## perovskite BaTiO3 with 2 Y for Ba and 2 Al for Ti in 8 formula units, one quasi-random cell, stress-free, space group Cm
r2SCAN+rVV10 results
remark: not checked against measurements
mean bond length of Al: 1.957 Å
shortest bond of Al: 1.928 Å
effective coordination number of Al: 5.9
largest displacement of Al from its ideal site: 0.10 Å
largest displacement of O from its ideal site: 0.17 Å